First-principles data

Calculations on Ag₂O₅Se (Pnnm) with r2SCAN shifted to the HSE06 gap yield a long-wavelength refractive index of 2.61, a high-frequency dielectric constant of 6.79, an index of refraction at 589 nm of 1.78, a Δn (long-wavelength limit) of 1.036, a Δn(589 nm) of 3.698 and a direct absorption edge (α = 1 μm⁻¹) of 1.31 eV.
With r2SCAN+U shifted to the HSE06 gap, we obtain for Rb3Tl3CoF8 (R-3m) a long-wavelength refractive index of 1.66, a high-frequency dielectric constant of 2.75, an index of refraction at 589 nm of 1.69, a Δn (long-wavelength limit) of 0.010, a Δn(589 nm) of 0.017 and an Abbe number of 27.
With r2SCAN+rVV10 shifted to the HSE06 gap, we obtain for LiSnAsF6 (P3) a long-wavelength refractive index of 1.63, a high-frequency dielectric constant of 2.66, an index of refraction at 589 nm of 1.66, a Δn (long-wavelength limit) of 0.062, a Δn(589 nm) of 0.071 and an Abbe number of 34.
With r2SCAN+rVV10 shifted to the HSE06 gap, we obtain for C12H12O2 (P21/c) a long-wavelength refractive index of 1.86, a high-frequency dielectric constant of 3.44, an index of refraction at 589 nm of 1.94, a Δn (long-wavelength limit) of 0.234, a Δn(589 nm) of 0.282 and an Abbe number of 13.
With r2SCAN+rVV10 shifted to the HSE06 gap, we obtain for Ca₈As₅H (I4̄) a long-wavelength refractive index of 2.79, a high-frequency dielectric constant of 7.77, an index of refraction at 589 nm of 3.31, a Δn (long-wavelength limit) of 0.048, a Δn(589 nm) of 0.085 and a direct absorption edge (α = 1 μm⁻¹) of 2.26 eV.
Calculations on KSrCoBr5 (C2/c) with r2SCAN+U+rVV10 shifted to the HSE06 gap yield a long-wavelength refractive index of 1.70, a high-frequency dielectric constant of 2.88, an index of refraction at 589 nm of 1.73, a Δn (long-wavelength limit) of 0.015, a Δn(589 nm) of 0.017 and an Abbe number of 32.
In the lab, Ti2Ca3O7 (Cmc21) shows a refractive index of 2.22 (at 589 nm, greatest principal value, annealed at 1200 C). Calculations on Ti₂Ca₃O₇ (Pbcn) with r2SCAN shifted to the HSE06 gap yield a long-wavelength refractive index of 2.10, a high-frequency dielectric constant of 4.41, an index of refraction at 589 nm of 2.16, a Δn (long-wavelength limit) of 0.044, a Δn(589 nm) of 0.048 and an Abbe number of 24.
Calculations on C₁₄H₂₄Si₂ (C2/m) with r2SCAN+rVV10 shifted to the HSE06 gap yield a long-wavelength refractive index of 1.65, a high-frequency dielectric constant of 2.74, an index of refraction at 589 nm of 1.68, a Δn (long-wavelength limit) of 0.020, a Δn(589 nm) of 0.023 and an Abbe number of 33.
With r2SCAN+rVV10 shifted to the HSE06 gap, we obtain for BaC2O4·2H2O (P21/c) a long-wavelength refractive index of 1.62, a high-frequency dielectric constant of 2.62, an index of refraction at 589 nm of 1.64, a Δn (long-wavelength limit) of 0.203, a Δn(589 nm) of 0.216 and an Abbe number of 56.
Calculations on NpFe₂K₂O₆ (Cm) with r2SCAN+U shifted to the HSE06 gap yield a long-wavelength refractive index of 2.06, a high-frequency dielectric constant of 4.25, an index of refraction at 589 nm of 2.41, a Δn (long-wavelength limit) of 0.275, a Δn(589 nm) of 0.743 and a direct absorption edge (α = 1 μm⁻¹) of 2.08 eV.
With r2SCAN+rVV10 shifted to the HSE06 gap, we obtain for C4H16Ga2MnN4S4 (C2/c) a long-wavelength refractive index of 1.86, a high-frequency dielectric constant of 3.48, an index of refraction at 589 nm of 1.90, a Δn (long-wavelength limit) of 0.062, a Δn(589 nm) of 0.067 and an Abbe number of 34.
Calculations on CsIF₈ (P4/nmm) with r2SCAN shifted to the HSE06 gap yield a long-wavelength refractive index of 1.51, a high-frequency dielectric constant of 2.29, an index of refraction at 589 nm of 1.53, a Δn (long-wavelength limit) of 0.035, a Δn(589 nm) of 0.038 and an Abbe number of 49.